{"formula": "indium gallium zinc oxide", "sg": "R3m, No. 160", "case": "nitrogen on the oxygen site, ordered model, (3 Ga + 1 Zn)-coordinated O site, neutral, 1 unpaired electron, 1e20 defects/cm³", "xc": "HSE06 (partly with r2SCAN force constants) + T-matrix and Boltzmann transport", "remark": "the same calculation in r2SCAN missed its lab check; leaves out scattering by the defect's spin or reorientation; the real, disordered material conducts heat much less well", "mean phonon relaxation rate due to defect scattering at 2 THz [ns⁻¹]": 0.52}
{"formula": "zinc selenide", "case": "silicon on the zinc site, charge +2, no free-carrier scattering, 1e20 defects/cm³", "xc": "PBEsol (partly with r2SCAN force constants) + T-matrix and Boltzmann transport", "remark": "the same calculation in r2SCAN missed its lab check on dopants that give free carriers; the defect's scattering is probably a little low", "mean phonon relaxation rate due to defect scattering at 0.5 THz [ns⁻¹]": 0.031, "mean phonon relaxation rate due to defect scattering at 1 THz [ns⁻¹]": 0.63, "mean phonon relaxation rate due to defect scattering at 1.5 THz [ns⁻¹]": 12, "mean phonon relaxation rate due to defect scattering at 2 THz [ns⁻¹]": 65, "mean phonon relaxation rate due to defect scattering at 3 THz [ns⁻¹]": 55}
{"formula": "monoclinic gallium oxide", "case": "molybdenum on the gallium site, tetrahedral Ga site, charge +1, 2 unpaired electrons, no free-carrier scattering, 1e20 defects/cm³", "xc": "HSE06 (partly with r2SCAN force constants) + T-matrix and Boltzmann transport", "remark": "the same calculation in r2SCAN missed its lab check on dopants that give free carriers; the defect's scattering is probably a little low; leaves out scattering by the defect's spin or reorientation; the longest shear waves are probably too slow", "mean phonon relaxation rate due to defect scattering at 1 THz [ns⁻¹]": 1.9}
{"formula": "MgO", "sg": "Fm-3m", "case": "B on O's site, neutral, 3 unpaired electrons, 1e20 defects/cm³", "xc": "PBEsol (partly with r2SCAN force constants) + T-matrix and Boltzmann transport", "remark": "the same calculation in r2SCAN missed its lab check; leaves out scattering by the defect's spin or reorientation", "mean phonon relaxation rate due to defect scattering at 2 THz [ns⁻¹]": 0.091, "mean phonon relaxation rate due to defect scattering at 3 THz [ns⁻¹]": 0.56, "mean phonon relaxation rate due to defect scattering at 4 THz [ns⁻¹]": 2.2, "mean phonon relaxation rate due to defect scattering at 6 THz [ns⁻¹]": 20, "mean phonon relaxation rate due to defect scattering at 8 THz [ns⁻¹]": 130, "mean phonon relaxation rate due to defect scattering at 12 THz [ns⁻¹]": 140}
{"formula": "beta-silicon nitride", "case": "gold at an interstitial site, charge +1, no free-carrier scattering, 1e20 defects/cm³", "xc": "PBEsol (partly with r2SCAN force constants) + T-matrix and Boltzmann transport", "remark": "the same calculation in r2SCAN missed its lab check on dopants that give free carriers; the defect's scattering is probably a little low; this method makes the pure crystal's conductivity far too high", "mean phonon relaxation rate due to defect scattering at 2 THz [ns⁻¹]": 21, "mean phonon relaxation rate due to defect scattering at 3 THz [ns⁻¹]": 390, "mean phonon relaxation rate due to defect scattering at 4 THz [ns⁻¹]": 24, "mean phonon relaxation rate due to defect scattering at 6 THz [ns⁻¹]": 30, "mean phonon relaxation rate due to defect scattering at 8 THz [ns⁻¹]": 25, "mean phonon relaxation rate due to defect scattering at 12 THz [ns⁻¹]": 33}
{"formula": "zinc-blende GeSi", "sg": "F-43m", "case": "O on Ge's site, ordered model, charge -1, 1 unpaired electron, O relaxed off the site, like an interstitial beside a vacancy, no free-carrier scattering, 1e20 defects/cm³", "xc": "PBEsol (partly with r2SCAN force constants) + T-matrix and Boltzmann transport", "remark": "the same calculation in r2SCAN missed its lab check on dopants that give free carriers; leaves out scattering by the defect's spin or reorientation; from a small supercell, whose images affect the defect strongly; the real, disordered material conducts heat much less well; rough, as an atom is too loosely held to be harmonic; the force constants are rough", "mean phonon relaxation rate due to defect scattering at 0.5 THz [ns⁻¹]": 0.15, "mean phonon relaxation rate due to defect scattering at 1 THz [ns⁻¹]": 3.2, "mean phonon relaxation rate due to defect scattering at 1.5 THz [ns⁻¹]": 38, "mean phonon relaxation rate due to defect scattering at 2 THz [ns⁻¹]": 190, "mean phonon relaxation rate due to defect scattering at 3 THz [ns⁻¹]": 100, "mean phonon relaxation rate due to defect scattering at 4 THz [ns⁻¹]": 110}
{"formula": "wurtzite ZnO", "sg": "P63mc", "case": "Au on Zn's site, charge +1, Au relaxed off the site, no free-carrier scattering, 1e20 defects/cm³", "xc": "HSE06 (partly with r2SCAN force constants) + T-matrix and Boltzmann transport", "remark": "the same calculation in r2SCAN missed its lab check on dopants that give free carriers; the defect's scattering is probably a little low; the longest shear waves are probably too slow", "mean phonon relaxation rate due to defect scattering at 0.5 THz [ns⁻¹]": 0.074, "mean phonon relaxation rate due to defect scattering at 1 THz [ns⁻¹]": 1.6}
{"formula": "indium nitride", "case": "hafnium on the indium site, charge +1, no free-carrier scattering, 1e20 defects/cm³", "xc": "r2SCAN + T-matrix and Boltzmann transport", "remark": "this method missed its lab check on dopants that give free carriers; the defect's scattering is probably a little low", "mean phonon relaxation rate due to defect scattering at 0.5 THz [ns⁻¹]": 0.0095, "mean phonon relaxation rate due to defect scattering at 1 THz [ns⁻¹]": 0.15, "mean phonon relaxation rate due to defect scattering at 1.5 THz [ns⁻¹]": 0.70, "mean phonon relaxation rate due to defect scattering at 2 THz [ns⁻¹]": 2.1, "mean phonon relaxation rate due to defect scattering at 3 THz [ns⁻¹]": 6.1, "mean phonon relaxation rate due to defect scattering at 4 THz [ns⁻¹]": 5.6}
{"formula": "c-boron phosphide", "case": "chromium on the boron site, charge -1, no free-carrier scattering, 1e20 defects/cm³", "xc": "PBEsol (partly with r2SCAN force constants) + T-matrix and Boltzmann transport", "remark": "the same calculation in r2SCAN missed its lab check on dopants that give free carriers; from a small supercell, whose images affect the defect strongly", "mean phonon relaxation rate due to defect scattering at 1.5 THz [ns⁻¹]": 0.17, "mean phonon relaxation rate due to defect scattering at 2 THz [ns⁻¹]": 0.60, "mean phonon relaxation rate due to defect scattering at 3 THz [ns⁻¹]": 4.4, "mean phonon relaxation rate due to defect scattering at 4 THz [ns⁻¹]": 41, "mean phonon relaxation rate due to defect scattering at 6 THz [ns⁻¹]": 140, "mean phonon relaxation rate due to defect scattering at 8 THz [ns⁻¹]": 150}
{"formula": "3C-SiC", "sg": "F-43m", "case": "interstitial N, charge +1, 2 unpaired electrons, no free-carrier scattering, 1e20 defects/cm³", "xc": "r2SCAN + T-matrix and Boltzmann transport", "remark": "this method missed its lab check on dopants that give free carriers; the defect's scattering is probably a little low; leaves out scattering by the defect's spin or reorientation", "mean phonon relaxation rate due to defect scattering at 2 THz [ns⁻¹]": 0.21, "mean phonon relaxation rate due to defect scattering at 3 THz [ns⁻¹]": 1.3, "mean phonon relaxation rate due to defect scattering at 4 THz [ns⁻¹]": 5.9, "mean phonon relaxation rate due to defect scattering at 6 THz [ns⁻¹]": 90, "mean phonon relaxation rate due to defect scattering at 8 THz [ns⁻¹]": 130, "mean phonon relaxation rate due to defect scattering at 12 THz [ns⁻¹]": 65}
{"formula": "boron nitride", "sg": "F-43m, No. 216", "case": "iron at an interstitial site, charge -1, 1 unpaired electron, no free-carrier scattering, 1e20 defects/cm³", "xc": "PBEsol (partly with r2SCAN force constants) + T-matrix and Boltzmann transport", "remark": "the same calculation in r2SCAN missed its lab check on dopants that give free carriers; the defect's scattering is probably a little low; leaves out scattering by the defect's spin or reorientation; from a small supercell, whose images affect the defect strongly; sensitive to a small gap between the defect's levels", "mean phonon relaxation rate due to defect scattering at 3 THz [ns⁻¹]": 13, "mean phonon relaxation rate due to defect scattering at 4 THz [ns⁻¹]": 91, "mean phonon relaxation rate due to defect scattering at 6 THz [ns⁻¹]": 340, "mean phonon relaxation rate due to defect scattering at 8 THz [ns⁻¹]": 250, "mean phonon relaxation rate due to defect scattering at 12 THz [ns⁻¹]": 250, "mean phonon relaxation rate due to defect scattering at 16 THz [ns⁻¹]": 210}
{"formula": "zinc-blende InP", "sg": "F-43m", "case": "interstitial Na, charge +1, no free-carrier scattering, 1e20 defects/cm³", "xc": "PBEsol (partly with r2SCAN force constants) + T-matrix and Boltzmann transport", "remark": "the same calculation in r2SCAN missed its lab check on dopants that give free carriers; the defect's scattering is probably a little low", "mean phonon relaxation rate due to defect scattering at 0.5 THz [ns⁻¹]": 0.026, "mean phonon relaxation rate due to defect scattering at 1 THz [ns⁻¹]": 0.85, "mean phonon relaxation rate due to defect scattering at 1.5 THz [ns⁻¹]": 14, "mean phonon relaxation rate due to defect scattering at 2 THz [ns⁻¹]": 64, "mean phonon relaxation rate due to defect scattering at 3 THz [ns⁻¹]": 18}